compound	symmetry	system	method	result
Ni2SeS3	P-3m1	-	r2SCAN+D3(BJ)	cell length a 6.783 angstrom; cell parameter along the c axis 4.833 angstrom; density ρ 5.046 g cm⁻³; average nearest-neighbor distance 2.267 angstrom; avg. interlayer spacing 4.833 angstrom
Gd5Se2O10Br3	C2/m	niobium atom occupying a selenium lattice site (Nb_Se), 1 in 4	DFT-PBEsol	cell length a 12.26 angstrom; length of lattice vector b 5.473 angstrom; cell parameter along the c axis 10.13 angstrom; mean distance between the dopant and its 3 nearest neighbours 1.908 angstrom; relative change in volume per atom 0.853 %
Nb3Te4	P63/m	I substituting for Te (6-fold site), 1 in 16	DFT (r2SCAN)	cell length a 10.87 angstrom; cell parameter along the c axis 3.667 angstrom; mean distance between the dopant and its 6 nearest neighbours 3.044 angstrom; relative change in volume per atom 1.250 %
zinc-blende CdTe	F-43m	S substituting for Te, 1 in 16	DFT (r2SCAN)	cell length a 6.514 angstrom; mean distance between the dopant and its 4 nearest neighbours 2.595 angstrom; relative change in volume per atom -1.949 %